{"compound": "monoclinic hafnium dioxide", "system": "Lu-on-Hf substitution paired with an Y-on-Hf substitution (LuHf–YHf), charge -1, spin 1/2, about C1 symmetry, nucleus: Lu with 7 O at 2.16 to 2.29 Å, part of the defect, 2.24 Å from the atom with the most spin", "method": "DD-PBE0 on HSE06 geometries", "remark": "this charge is never the stable one; the isotropic part lacks core polarization", "isotropic ¹⁷⁵Lu hyperfine coupling a [MHz]": -31.4, "axial ¹⁷⁵Lu hyperfine coupling b (A∥ = a + 2b) [MHz]": 1.31}